{"formula": "Sc3InN4", "sg": "Pmmm", "case": "+1.2% biaxial strain in the (010) plane", "xc": "PET-OMat-S+D3(BJ) (machine-learned potential)", "lowest zone-center optical phonon frequency (negative if imaginary) [1/cm]": 123.6}